DFT results

Crystal; System; Theory; WBI_min(Ti–F); Ti–F Wiberg bond index (highest value); Ti–OH Wiberg bond index; Wiberg bond index (WBI) of the Ti–water bond
[TiF₄(OH)(H₂O)]²⁻(aq); octahedral structure, 2S + 1 = 2; ωB97M-V/SMD//B3LYP-D4 with no outer waters; 0.42; 0.54; 0.62; 0.17